Computed values

When polar orthorhombic (Pca21) Hf0.5Zr0.5O2 with La on 12.5% of the cation sites and compensating vacancies on 3.12% of the O sites (stress-free, one quasi-random Hf14Zr14La4O62 cell) is calculated with r2SCAN+rVV10 (remark: not checked against measurements), the Hill average of the bulk modulus, K_H is 198 GPa and the G_H is 79 GPa.
When interstitial H in alpha-quartz SiO2 [P3221] is calculated with DD-RSH-CAM, the shortest H–O separation, defect charge +1 is 0.99 angstrom and the shortest H–Si separation, defect charge -1 is 1.53 angstrom.
We ran rev-vdW-DF2 on a substitutional copper impurity on a host site 2.3 Å below the stepped (101̄5) face of ruthenium and found that its vertical position of Cu above the clean surface's outermost atoms is -2.38 angstrom, its deviation of the copper atom from the regular lattice position is 0.09 angstrom, its shortest Cu–Ru distance is 2.58 angstrom, its AIM atomic charge q_Cu is 0.10 e and its maximal displacement magnitude among host atoms is 0.08 angstrom.
We ran r2SCAN with semicore states on an O atom (bonded to 1 In and 2 Ga at 1.81 to 2.05 Å) in amorphous In-Ga oxide (In:Ga = 1:2) (defect-free, quenched sample 1) (remark: such values missed their lab check; a learned potential made the glass) and found that its electric quadrupole coupling constant C_Q of the O-17 nucleus is 5.50 MHz.
We ran r2SCAN meta-GGA on Cu on Zr's site in ZrO2 [Pca21] (remark: the spin is unsure) and found that its μ_Cu in the PAW sphere at defect charge state q = +4 is 0.11 μB, its μ_Cu in the PAW sphere at defect charge state q = +1 is 0.91 μB, its μ_Cu in the PAW sphere at defect charge state q = -1 is 0.92 μB and its μ_Cu in the PAW sphere at defect charge state q = -2 is 0.67 μB.
We ran PW6B95-D3(BJ)//ωB97X-D3(BJ) on the product complex of the gas-phase ligand exchange Ir(acac)(CO)2 + AlI3 → IrI(CO)2 + Al(acac)I2 (singlet; acac: acetylacetonate) (remark: not checked against measurements) and found that its H − H(separated reactants) at 298 K is -197.6 kJ mol⁻¹.
We ran PBE0-D3(BJ)/SMD//B3LYP-D4 with no outer waters and a literature proton hydration energy on the aqueous equilibrium [Bi(H2O)8]³⁺ ⇌ [Bi(OH)(H2O)5]²⁺ + 2 H2O + H⁺ (remark: the same calculation in ωB97M-V/SMD missed its lab check; the method's mean absolute error on like measurements is 4.1 log units) and found that its ionisation constant pKa at 25 °C is -1.3.
We ran transition-state theory with Eckart tunneling on r2SCAN-D4//ωB97X-D3(BJ) on IrH(acac)(NH₂) formation from Ir(acac) and NH₃ via gas-phase oxidative addition (acac: acetylacetonate) (remark: the same calculation in ωB97M-V missed its lab check on rates; in ωB97M-V at 300 °C it's limited by collisions, so only an upper bound; overstated, as the saddle lies below the reactants; may be far slower at low pressure) and found that its log₁₀ of the rate coefficient in cm³ molecule⁻¹ s⁻¹ at 100 °C in the high-pressure limit is -9.3, its log₁₀ of the rate coefficient in cm³ molecule⁻¹ s⁻¹ at 200 °C in the high-pressure limit is -9.2, its log₁₀ of the rate coefficient in cm³ molecule⁻¹ s⁻¹ at 300 °C in the high-pressure limit is -9.2 and its log₁₀ of the rate coefficient in cm³ molecule⁻¹ s⁻¹ at 400 °C in the high-pressure limit is -9.1.
When H₃PO₄-mediated Si–N bond breaking with H₃O⁺ participation in the SiF₃-N(SiH₃)₂ cluster model of SiN_x in aqueous media (3 further explicit waters, etchant at 1 mol/L, its parts already together, associative path) is calculated with r2SCAN-D4/SMD//B3LYP-D4 (remark: this method missed its lab check; ωB97M-V's Si-N barriers are far below those from measured etch rates), the free energy of activation ΔG_act (25 °C, max. rise from reactants or any prior minimum) is 33.1 kJ mol⁻¹ and the log₁₀(k_TST/s⁻¹) per bond (25 °C, [preassociated etchant] = 1 M) is 7.0.
We ran r2SCAN+rVV10 on gadolinium- and silicon-doped Pca2_1 Hf₀.₅Zr₀.₅O₂ with the two dopants on 6.25% and 3.12% of the cation sites respectively and 1.56% of the O sites vacant for charge compensation (stress-free, one quasi-random Zr15Hf14Gd2SiO63 cell, uniform polarization reversal with the polar and spacer layers swapping roles) (remark: not checked against measurements; includes an atom's hop to another site) and found that its activation barrier for ferroelectric switching is 34.1 meV per formula unit, its energy difference between the reversed and initial states at fixed dopant positions is 23.5 meV per formula unit and its ½ΔP on switching, c-axis component is 42.8 μC/cm2.
We ran r2SCAN on r2SCAN+rVV10 geometries on a C atom (bonded to 3 H and N; one of 4 alike) of intact adsorbed Hf(NEtMe)4 on bare α-Al₂O₃ (0001) substrate (coverage 0.73 per nm²) and found that its ground-state Bader charge of C is 0.28 e, its Bader charge of C with the core hole (hole charge included) is -0.78 e, its ΔN_Bader of the adsorbate (core-hole state minus ground state, overestimates charge transfer) is 0.12 and its spread of initial-state C 1s binding-energy shifts over like sites (maximum minus minimum) is 0.21 eV.
When CH₃OH* + Cl* → CH₃O* + HCl* over Rh(111) at an Cl precoverage of 6.0 per nm² (1.01 nm² cell) is calculated with rev-vdW-DF2 (remark: this method missed its lab check on clean surfaces' barriers; the clean surface's value is doubtful), the transition-state energy relative to that on the clean surface, both referenced to the gas phase is 0.58 eV.